Formula & Symmetry & System & Method & Result \\
\hline
InSc$_2$YN$_4$ & Pmm2 & ε$_{biax}$ = -2% in the (001) plane & r2SCAN meta-GGA & unit-cell edge length a 3.225 Å; unit-cell parameter b 4.568 Å; lattice constant c 6.647 Å; density 5.930 g/cm³; nearest-neighbor distance averaged over all atoms 2.256 Å; shortest bond length from In to its first coordination sphere 2.285 Å \\
Pt$_3$TiSSe$_7$ & Pm & external pressure of 4 GPa & r²SCAN+D3(BJ) & unit-cell edge length a 6.222 Å; unit-cell parameter b 3.630 Å; lattice constant c 10.35 Å; density 8.656 g/cm³; nearest-neighbor distance averaged over all atoms 2.454 Å; shortest bond length from Se to its first coordination sphere 2.472 Å \\